First-principles data

one adsorbed Rh atom on an Pd(111) substrate by PBEsol → shortest distance to an Pd atom at the transition state of the lowest-barrier hop 2.41 Å, Δz from the clean surface's topmost atom, at the saddle point of the hop with the lowest activation energy 1.77 Å, q_Bader at the saddle point of the easiest hop 0.13 e, magnitude of the adatom's Hirshfeld spin moment at the transition state of the lowest-barrier hop 1.22 μ_B